Simulation summary

Cr2HfTiN4 (P2/m) by PET-OMat-S (machine-learned potential) → softest optical mode frequency at q = 0 (negative if unstable) -121.4 cm-1
4H-SiC, +0.75% (0001) biaxial strain by MEAM (force field) → softest optical mode frequency at q = 0 (negative if unstable) 147.1 cm-1